Within DFT-r2SCAN, CsH2F3 [Imm2] is found to have a volume of 20 Å³/atom.

ThBC [C2/m, no. 12] was studied in r²SCAN+rVV10, where its volume equals 15 Å³/atom.

InCdMgLi [R-3m, no. 166] was studied in DFT-r2SCAN, where its volume equals 21 Å³/atom.

Within DFT-r2SCAN, NaHSe [Pmn21] is found to have a volume of 19 Å³/atom.